Simulation summary

DFT (LDA) predicts that PtAu [Pmmn] has a heat of formation of 0.07 eV per atom.
DFT (PBEsol) predicts that BaSrPBr [R3m] has a mean long-wavelength refractive index of 2.411.
DFT (PBEsol) gives Ti3Fe6InGa2 [Immm] an avg. distance from Ga to its 8 NNs of 2.497 angstrom.
hybrid DFT (HSE06) gives AgInSn2 [P4/mmm] (+6.75% shear strain between [100] and [001]) a theoretical band gap of 0.00 eV.